DFT results

Within r2SCAN+rVV10, a surface Si atom (bonded to 3 N, and to Si of the adsorbate; 1.4 Å below the adsorbate-free surface's top heavy atom) beside reacted SiF2 (turned into F2H2NSi (with NH2 from the slab, on Si)) on β-Si3N4(0001) surface with 6.0 NH2 and 6.0 NH groups per nm² (surface coverage 0.67 nm⁻²) (remark: other products may be lower) is found to have a minimum Si–N bond length of 1.71 Å, a longest Si–N bond length of 1.73 Å and a d(Si_surf–Si_ads) of 2.33 Å.